vysotskite (PdS) (space group P42/m), Al substituting for Pd (site 3 of 3), 1 in 16 by vdW-DF (remark: doubtful: it includes the strain energy of another functional's geometry) -> ΔE$_{sub}$ -1.37 eV
Co$_3$GeY$_2$ (space group R$\bar{3}$m, no. 166), Sc atom occupying an Y lattice site (ScY), 1 in every 8 substituted by rev-vdW-DF2 (remark: doubtful: it includes the strain energy of another functional's geometry) -> ΔE$_{sub}$ -0.29 eV
Nb4AlSnC2 (space group P-6m2), Si substituting for C, 1 in 8 by PBEsol -> ΔE$_{sub}$ 2.91 eV
ClTl (space group Fm$\bar{3}$m, no. 225), Mg atom occupying a Tl lattice site (MgTl), 1 in every 16 substituted by PBEsol -> ΔE$_{sub}$ -0.61 eV
wurtzite AsGa, Hg atom occupying a Ga lattice site (HgGa), 1 in every 18 substituted by PBEsol -> ΔE$_{sub}$ 1.42 eV
LaSe$_8$Zr$_4$ (space group R$\bar{3}$m, no. 166), Te atom occupying a Se lattice site (TeSe) (3-fold site), 1 in every 16 substituted by HSE06 -> ΔE$_{sub}$ 0.79 eV
kesterite Cu2ZnGeS4 (space group I-4), Ir substituting for Zn, 1 in 4 by MS0 (remark: doubtful: it includes the strain energy of another functional's geometry) -> ΔE$_{sub}$ 3.50 eV
BiGaTeO6 (space group P312), Al substituting for Ga, 1 in 6 by PET-MAD-S 1.6 (machine-learned potential) -> ΔE$_{sub}$ -3.05 eV